DFT results

crystal	case	functional	remark	result
an SnS-type monolayer of GeSe	at -2% strain along the zigzag axis with the other axis held, relaxed from a polar start	PBEsol	not checked against measurements	calculated band gap 0.57 eV
initial intermediate in the scission of the Si-N bond of Si(NHSiH₃)₂(NH₂)-NHSiH₃, a molecular model of silicon nitride, by HF(aq)	3 further explicit waters, etchant at 1 mol/L, associative path; at this point: adduct	B3LYP-D4/C-PCM	-	Si-N bond distance (bond to the leaving group) 1.763 Å; Si–F bond distance (new bond) 1.747 Å; angle between the newly formed bond and the leaving-group bond 89 degrees
borophosphosilicate glass (BPSG) with 3 B and 2 P atoms per 14 Si atoms (Si₂₈B₆P₄O₇₅ cell)	one He atom, at the diffusion bottleneck of one supercell, ring containing 5 Si, 1 B, 1 P and 7 O, centred 2.16 Å from the nearest atom of the undistorted network, closest approach He···O 2.31 Å	r²SCAN+rVV10	not checked against measurements; the glass is a bond-switching model	permeation activation energy EP (maximum along the most favorable pathway through the glass, measured from the free gas) 0.17 eV; energy barrier for diffusion along the easiest path through the glass (highest point minus lowest-energy site) 0.21 eV; change in the permeation barrier due to zero-point motion 0.04 eV
the reaction CH2CHCHC* → CHCHCHC* + H* on Ru/Si-terminated CsCl-type RuSi(110)	-	RPBE//rev-vdW-DF2	-	ETS − EIS, with the adsorbed reactant as initial state 0.98 eV
SiH2(NEt2)2 adsorbed on Si0.5Ge0.5(100)-(2×1), with one Cl on each dimer atom	0.41 intact molecules per nm²	r²SCAN+rVV10	not checked against measurements; one random arrangement of the alloy	adsorption energy, negative when adsorption is favourable -0.51 eV
the asymmetric 90.0° tilt grain boundary about [110], (-1 1 0)/(0 0 -1) in CsCl-type NiAl	-	PBEsol	not checked against measurements	grain boundary energy 1.18 J m-2
β-Ga₂O₃	C–Hf complex (C_O–Hf_Ga), charge -1, at a 6-fold site of Ga and a 4-fold site of O, C1 symmetry, local vibrational mode: the only one, mainly a stretch of Ga-C	r2SCAN	its lab check passed, but had no case like this	harmonic vibrational wavenumber 933 cm⁻¹; harmonic frequency with ¹³C substituted for ¹²C at the defect C atom 900 cm⁻¹
shorted parallel-plate capacitor made of (0001)-oriented WZ AlN and (111)-oriented, carbon-terminated TaC electrodes	thickness 8 cation planes, B1-TaC strained in plane to the ferroelectric, atomically sharp interfaces, monodomain	self-consistent HSE06 on r²SCAN+rVV10 geometries	not checked against measurements; a hybrid is unreliable in the metal	through-thickness electric field in the film (positive along P, negative against it) 9.6 MV/cm
the gas-phase dissociation ZnMe2(thf) → ZnMe(thf) + CH3	thf: tetrahydrofuran	PBE0-D3(BJ)//ωB97X-D3(BJ)	not checked against measurements	bond dissociation energy at 0 K 3.09 eV
free pair of neutral vanadium and palladium atoms	minimum-energy electronic state among those found	scalar-relativistic r²SCAN	-	ΔE from the lowest to the next-lowest electronic configuration found at R = 1.6 Å 0.28 eV; ΔE from the lowest to the next-lowest electronic configuration found at R = 1.8 Å 0.04 eV; ΔE from the lowest to the next-lowest electronic configuration found at R = 2 Å 0.08 eV
TiN(111) fully covered by NH groups sitting where the next N atoms would be	reaction N-H* + HfCl4 → N-HfCl3* + HCl, A = 0.93 nm², P = 10 Pa	transition-state theory on rev-vdW-DF2//r²SCAN+rVV10	not checked against measurements	activation energy from the local Arrhenius slope for gaseous product desorption at 250 °C 0.32 eV; log10(k_des/s⁻¹) of the gaseous product at 250 °C 11.2
Pb on Se's site in free-standing monolayer 2H-WSe2	-	r²SCAN+rVV10	such values missed their lab check	charge-state transition level (+1/0) referenced to the VBM 0.14 eV; charge-state transition level (+1/0) under the CBM 1.56 eV; charge-state transition energy E(+1/0) on the absolute vacuum scale -5.21 eV; charge-state transition level (0/-1) referenced to the VBM 1.21 eV; charge-state transition level (0/-1) under the CBM 0.49 eV; charge-state transition energy E(0/-1) on the absolute vacuum scale -4.13 eV
parallel bilayer of BN in Ab Ab stacking	layers pressed together at 1 GPa, registry given from bottom to top, anions as capital letters	rev-vdW-DF2	not checked against measurements; sensitive to the choice of valence shells	energy (enthalpy) relative to Ab Bc stacking 35.19 meV per unit cell; d_int (distance between the layers' facing atomic planes) 3.459 Å
gaseous RhMe⁻	anion of: methylrhodium	ωB97M-V//ωB97X-D3(BJ)	-	2S+1 (ground state) 2
N in place of O in a stack of (010) monoclinic HfO₂ between (111) Pt electrodes	1.3 angstrom from the electrode's outer atomic plane at interface no. 1, bonding partners 2 Hf and 1 Pt, 9.4×10¹³ per square centimetre	r2SCAN	one site in one model; the defect moves or rebonds away from this site; not checked against measurements	defect formation energy, EF set by the metal electrode, μ from the total energies of the N₂ and O₂ molecules 2.95 eV
gaseous GaCl2I⁻	doublet, anion of: dichloroiodogallium	ωB97X-D3(BJ)	-	q_Hirshfeld(Ga) 0.11 e; Hirshfeld atomic charge of each Cl -0.38 e; q_Hirshfeld(I) -0.36 e; integrated spin density on the Ga atom (Hirshfeld partitioning) 0.64; spin population (Hirshfeld) of each chlorine atom 0.10; integrated spin density on the I atom (Hirshfeld partitioning) 0.16
Pd diffusion along the Σ9 (221)[1-10] symmetric tilt grain boundary in fcc Au	-	r2SCAN	this method missed its lab check	segregation energy from the Au lattice interior, most stable bulk site as reference (negative = stable segregation) 0.04 eV
Si-I	Tl on a lattice site, BTE-RTA, T = 300 K, q = -1, n_def = 1e20 cm⁻³, carrier-phonon scattering not included	HSE06 (partly with r²SCAN force constants) + T-matrix and Boltzmann transport	the same calculation in r2SCAN missed its lab check on dopants that give free carriers	ν at 50% cumulative κL 3.6 THz; mean free path below which phonons carry 50% of the heat 93 nm
InGaZnO₄ (amorphous, low density, 5.24 g/cm³)	O atom (bonded to 2 In and 2 Zn; 3.68 Å from the defect) at an O vacancy (charge 0; the missing O was bonded to 1 In, 1 Ga and 1 Zn; nearest metals In at 1.4 Å, Ga at 1.4 Å, Zn at 2.6 Å, Zn at 3.4 Å and Zn at 3.5 Å)	HSE06 on r²SCAN geometries	such values missed their lab check; a learned potential made the glass	C_Q(¹⁷O) 2.01 MHz
uncharged aqueous species [AuI(H₂O)]	S = 0 state in a linear coordination environment	B3LYP-D4/C-PCM with no outer waters	-	highest ν_harm 3790 cm⁻¹
gaseous RuCp(SiH3)(CO)	name: carbonyl(cyclopentadienyl)(silyl)ruthenium	ωB97M-V//ωB97X-D3(BJ)	-	energy change of the cation on relaxation from the neutral geometry -0.75 eV; anion energy at the rearranged equilibrium geometry minus that at the neutral geometry -0.80 eV
gaseous NiO	-	PBE0-D3(BJ)	-	electric dipole moment 4.80 D; HOMO level -6.86 eV; calculated HOMO-LUMO gap 3.76 eV; E_ZPE 5.5 kJ/mol; S° at 298 K 230 J/(mol K)
fcc Ir(111) / ~10 Å melt-quenched W₂C / fcc Ir(111) junction	lowest-energy configuration among 3 small samples, ordered bottom → top, parallel close-packed directions, leads aligned to each other	PBEsol + SOC + Landauer transport	the same calculation in r2SCAN missed its lab check on sharp joins of pure metals; a learned potential made the glass	area-specific resistance 2.80 fΩ m²; mean probability of electron backscattering at the interface 83.5 %; Landauer conductance divided by cross-sectional area 0.2985 ×10¹⁵ S/m²
gaseous Hf(MeCp)2Me	name: methylbis(methylcyclopentadienyl)hafnium	ωB97M-V//ωB97X-D3(BJ)	-	contribution of hafnium 5d atomic orbitals to the molecular orbital holding the excess electron in the relaxed anion 56 %; contribution of carbon 2p atomic orbitals to the molecular orbital holding the excess electron in the relaxed anion 27 %; contribution of hafnium 6s atomic orbitals to the molecular orbital holding the excess electron in the relaxed anion 12 %; r_rms of the extra electron's orbital in the relaxed anion 2.2 Å